Computed values

Formula	Space group	System	Method	Formation energy [eV/atom]
Al2SeS	P6_3mc, #186	ultrathin sheet, 1 monolayer	PBE+D3(BJ)	-0.73